DFT results

## La₂Tc₃O₉ (P-3c1)
HSE06 hybrid DFT results
calculated smallest valence-to-conduction band separation at the same k-point: 2.78 eV
theoretical density: 6.64 g/cm3
energy relative to the most stable decomposition products: 30 meV/atom